Computed values

According to r2SCAN with semicore states, an O atom (bonded to 1 In and 2 Ga at 1.84 to 2.15 Å) in low-density non-crystalline InGaZnO<sub>4</sub> (mass density 5.53 g/cm³) (defect-free, quenched sample 4) (remark: such values missed their lab check; a learned potential made the glass) has a nuclear quadrupole coupling constant C_Q of ¹⁷O of 5.25 MHz.